compound & space group & case & theory & remark & electron effective mass [m_e] \\
\hline
Cu$_{2}$O$_{2}$SSeY$_{2}$ & Imma & - & HSE & - & 0.30 \\
ordered Mg$_{0.4}$Cd$_{0.6}$S$_{0.6}$Se$_{0.4}$ & R3m & - & r²SCAN & - & 0.19 \\
ordered Ga$_{0.25}$Al$_{0.75}$P$_{0.5}$As$_{0.5}$ & Amm2 & - & HSE & - & 0.31 \\
Ag$_{3}$Sc$_{3}$Se$_{4}$Te$_{2}$ & C2/m & - & GGA-PBEsol & doubtful: the gap is so narrow that the bands may be inverted & 0.44 \\
BiSbSeTe$_{2}$ & R3m & two-dimensional (2D) nanosheet, 3 layers & rSCAN & - & 0.11 \\
BSe & Fmm2 & two-dimensional (2D) nanosheet, 1 layer & rVV10 & - & 0.33 \\
ordered Mo$_{0.5}$W$_{0.5}$O$_{3}$ & P$\bar{1}$ & - & vdW-DF-C09 & doubtful & 0.68 \\
HfS$_{2}$ (hafnium sulfide) & R$\bar{3}$m & two-dimensional (2D) nanosheet, 2 layers & r²SCAN+rVV10 & - & 0.44 \\
SrPbSe$_{2}$ (strontium lead selenide) & P4/mmm & - & HSE & - & 0.16 \\
Cl$_{2}$N$_{2}$S$_{3}$ & P2$_{1}$ & two-dimensional (2D) nanosheet, 2 layers & rVV10 & - & 1.05 \\
ordered Sn$_{0.5}$Ge$_{0.5}$SSe & Cm & two-dimensional (2D) nanosheet, 1 layer & TM & doubtful & 0.36 \\
BiGaO$_{3}$ (bismuth gallium oxide) & Cm & - & rSCAN & - & 0.39 \\
PbO (lead oxide) & P6$_{3}$mc & two-dimensional (2D) nanosheet, 2 layers & HSE & - & 0.56 \\
AsO$_{12}$Sb$_{3}$Sc$_{4}$ & R3m & - & GGA-PBEsol & - & 0.69 \\
CsTlO$_{2}$ (cesium thallium oxide) & R$\bar{3}$m & - & MVS & - & 0.33 \\
AuN2Te & P-1, no. 2 & - & r²SCAN+D3(BJ) & - & 0.74 \\
cubic RbPbBr3 & Pm-3m & - & r²SCAN & - & 0.22 \\
CdH$_{3}$I$_{3}$S & P1 & - & HISS & - & 0.30 \\
ClRhTe & C2/m & - & HSEsol & doubtful & 0.45 \\
ZnAlAsS & R3m & - & GGA-PBEsol & - & 0.16 \\
AgAsO$_{3}$ & C2/m & - & r²SCAN & - & 0.27 \\
LaLuAl2O6 & P4/mmm & - & AM05 & - & 0.49 \\
GaBAl3N5 & Cm & - & PBEsol+D3 & - & 0.38 \\
CaO$_{5}$Se$_{2}$ & C2/c & - & BEEF-vdW & - & 2.76 \\
C$_{2}$F$_{6}$O$_{6}$S$_{2}$Zn & R$\bar{3}$ & two-dimensional (2D) nanosheet, 2 layers & rVV10 & - & 0.99 \\
Al$_{8}$AsIn$_{2}$N$_{8}$Sb & P$\bar{4}$ & - & r²SCAN & - & 0.22 \\
BeZnTe$_{2}$ (beryllium zinc telluride) & Pmn2$_{1}$ & - & GGA-PBEsol & - & 0.37 \\
SbScSe$_{2}$Te & Cm & - & r²SCAN+D3(BJ) & - & 0.52 \\
ordered HfSn$_{0.5}$Ge$_{0.5}$O$_{4}$ & I$\bar{4}$m2 & - & rSCAN & - & 0.45 \\
Sn$_{2}$ZrF$_{8}$ (tin zirconium fluoride) & C2/m & - & LDA & doubtful & 1.21 \\
Ba$_{2}$In$_{2}$O$_{5}$ (barium indium oxide) & C2/m & - & WC & - & 0.28 \\
ordered ZrS$_{1.75}$Se$_{0.25}$ & Cm & - & rVV10 & doubtful & 0.64 \\